1. Sr3BN3 (P4/mmm, tetragonal), calculated at 300 K: r2SCAN meta-GGA lattice thermal conductivity along the a axis 5.5 W/m·K, b-direction phonon thermal conductivity kph 5.5 W/m·K, c-axis lattice thermal conductivity 3.3 W/m·K
2. Ruddlesden-Popper Sr2TiO4 (I4/mmm, tetragonal): r2SCAN meta-GGA coefficient of thermal expansion (CTE) in the a direction at 300 K 10.9 ppm/K, thermal expansion coefficient along the b axis at 300 K 10.9 ppm/K, c-axis CTE at 300 K 11.4 ppm/K [experiment: linear thermal expansion coefficient = 12.25 10⁻⁶/K (K2NiF4 type, along a, 298 to 1273 K), linear thermal expansion coefficient = 12.7 10⁻⁶/K (K2NiF4 type, along c, 298 to 1273 K)]